optB88-vdW//rev-vdW-DF2 predicts that the surface reaction COH_ads → OH_ads + C<sub>ads</sub> over Rh(100) (remark: not checked against measurements) has a reaction energy relative to isolated adsorbed species, without coadsorbate interactions of -0.42 eV.

r2SCAN+rVV10 gives the reaction WF6 → WF5* + F* (dissociative adsorption) on bare Re(0001) (1.05 nm² cell) (remark: not checked against measurements) an energy change on going from the separated reactants to the product of -1.71 eV and a reaction energy at the most stable site found, from separated reactants to product of -1.91 eV.

PBE0-D3(BJ) on r2SCAN+rVV10 geometries gives the reaction Ge-S + H2 → Ge-H + H-S of one molecule with one Ge-S bond in GeS<sub>2</sub> (amorphous) (mean over 3 typical bonds) (remark: the same calculation in r2SCAN+rVV10 missed its lab check on reaction energies; a learned potential made the glass) an E(product) − E(empty glass) − E(free molecule) of 0.31 eV.

PBE0-D3(BJ) on r2SCAN+rVV10 geometries gives the reaction Ti-O + NH3 → Ti-NH2 + H-O of one molecule with one Ti-O bond in amorphous SrTiO3 (at one 1.83 Å bond picked as typical, with the attacked Ti bonded to 5 O, and the leaving O to 2 Ti and 2 Sr at angles of 90°, 94° and 129° to the bond) (remark: the same calculation in r2SCAN+rVV10 missed its lab check on reaction energies; a learned potential made the glass; other bonds change too; the search is unsure in glasses with a metal; the attacked bond doesn't fully break) an E(product) − E(empty glass) − E(free molecule) of 0.96 eV.